According to r2SCAN, orthorhombic BiLa$_3$O$_4$Cl$_4$ [No. 38] has a n(La 5d) per atom summed over filled states of 1.2, a lanthanum 5d band centre (filled states only, valence band top at zero) of -2.14 eV, a n(La 4f) per atom summed over filled states of 0.2, a lanthanum 4f band centre (filled states only, valence band top at zero) of -1.24 eV, a n(Bi 6s) per atom summed over filled states of 1.8 and a bismuth 6s band centre (filled states only, valence band top at zero) of -7.71 eV.